Simulation summary

Q: What does HSE06 give for the Cl-for-O substitution in amorphous Ga-Zn oxide with 5 Ga to every 1 Zn (O site, originally CN = 3 with r(O–Ga) = 1.86, 1.86, 1.95 Å) (remark: a learned potential made the glass; not checked against measurements; one site in one model; one of its charges may have a lower form; the ion has left its site, so it's more like an interstitial near a neutral vacancy; includes a lasting rearrangement of the glass)?
A: The (+1/−1) defect level below the bottom of the conduction band is 0.07 eV.

Q: What does HISS give for self-trapped holes (a peroxide at charge +2) in amorphous InGaZnO4 of low density (5.53 g/cm³) (location: within a few Å of O (VBM site), original bonds: Ga 1.95 Å, Zn 1.97 Å, Zn 2.04 Å, Zn 2.08 Å) (remark: a learned potential made the glass; not checked against measurements, and a related check on crystals missed; one site in one model)?
A: The (+2/0) defect level below the bottom of the conduction band is 1.75 eV and the (+2/0) defect level above the top of the valence band is 1.51 eV.

Task: estimate the HSE06 (relaxed in HSE06) result for H_i in a-In-Si-Zn-O (In:Si:Zn = 3:1:2) (S2 (145-atom structural model)) (remark: a learned potential made the glass; not checked against measurements; the RPA puts such levels lower in energy).
Answer: (+1/-1) transition level below the conduction band minimum (most stable site for each charge state, hydride only for charge -1) -0.68 eV and (+1/-1) charge transition level below the conduction band minimum, between the most stable site of each charge state -0.52 eV